DFT results

Within GGA-PBEsol, ordered Cd0.8Hg0.2S0.2Se0.8 in R3m ((0001) biaxial strain, ε∥ = +1.6%, ε⊥ = 0) is found to have a lowest optical-branch frequency at the BZ center (negative for an imaginary mode) of 21.45 cm⁻¹. CrB-type tungsten monoboride (uniaxial strain ε = -1.2% along [010]) was studied in r²SCAN, where its lowest optical-branch frequency at the BZ center (negative for an imaginary mode) equals 159.9 cm⁻¹. HfSeTe in P3m1 (under 1.5 GPa pressure) was studied in r2SCAN+rVV10, where its lowest optical-branch frequency at the BZ center (negative for an imaginary mode) equals 95.63 cm⁻¹. Within BEEF-vdW, AlFBrI in R3m (at the lattice parameters of ScFBrI) is found to have a lowest optical-branch frequency at the BZ center (negative for an imaginary mode) of -212.1 cm⁻¹. ordered Mg0.5Zn0.5Se in Pmn21 was studied in HSE, where its lowest optical-branch frequency at the BZ center (negative for an imaginary mode) equals 47.54 cm⁻¹. Within r²SCAN, SnGeSiO6 in P312 (biaxial ε∥ = -1.5%, (0001) plane) is found to have a lowest optical-branch frequency at the BZ center (negative for an imaginary mode) of 222.7 cm⁻¹, an average ε∞ of 3.770, a directionally averaged long-wavelength refractive index of 1.942 and a double refraction (ne − no) of -0.015. Within HSE, RbCrF6 in R-3 (biaxial ε∥ = -2.4%, (0001) plane) is found to have a lowest optical-branch frequency at the BZ center (negative for an imaginary mode) of -233.2 cm⁻¹. Within GGA-PBEsol, Cs2NaInBr4 in P2/m (on the lattice of Cs2NaInI4) is found to have a lowest optical-branch frequency at the BZ center (negative for an imaginary mode) of -53.24 cm⁻¹, an average ε∞ of 2.988 and a directionally averaged long-wavelength refractive index of 1.729. In3BN2P2 in P-4m2 (+0.75% biaxial strain in the (001) plane) was studied in r²SCAN, where its lowest optical-branch frequency at the BZ center (negative for an imaginary mode) equals 74.11 cm⁻¹. Within PET-OMat-S (machine-learned potential), WTa2Mo6 in P-31m is found to have a lowest optical-branch frequency at the BZ center (negative for an imaginary mode) of 115.7 cm⁻¹. Within PET-OMat-S (machine-learned potential), Nb3W5 in Im-3m (at the lattice parameters of V3W5) is found to have a lowest optical-branch frequency at the BZ center (negative for an imaginary mode) of 158.6 cm⁻¹. Within r²SCAN, GaAlPAs in R3m is found to have a lowest optical-branch frequency at the BZ center (negative for an imaginary mode) of 77.75 cm⁻¹, a directionally averaged lattice thermal conductivity κL at 300 K of 49.48 W/m·K, a κph(300 K) perpendicular to the c axis of 51.15 W/m·K, a lattice contribution to the c-axis thermal conductivity at 300 K of 46.12 W/m·K and an average κL at 300 K (isotopically pure) of 50.92 W/m·K. Within PET-OMAD-S (machine-learned potential), ordered ScSi0.5Ge0.5 in Amm2 (shear strain of +3.38% between the [010] and [001] directions) is found to have a lowest optical-branch frequency at the BZ center (negative for an imaginary mode) of 146.6 cm⁻¹. ordered Sn0.2Ge0.8S0.2Se0.8 in R3m (uniaxial strain ε = -3% along [0001]) was studied in GGA-PBEsol (remark: doubtful: it relaxed to a cell whose proportions differ from the given one's by over 8%), where its lowest optical-branch frequency at the BZ center (negative for an imaginary mode) equals 26.38 cm⁻¹. Within HSE, RuPt in P4/mmm is found to have a lowest optical-branch frequency at the BZ center (negative for an imaginary mode) of 165.1 cm⁻¹. CaMgSbH in P4/nmm (on the lattice of CaMgBiH) was studied in r²SCAN, where its lowest optical-branch frequency at the BZ center (negative for an imaginary mode) equals 71.47 cm⁻¹.